Computed values

NbCoSi (001) (Pnma), terminated by Co over Si by r2SCAN → WF 4.45 eV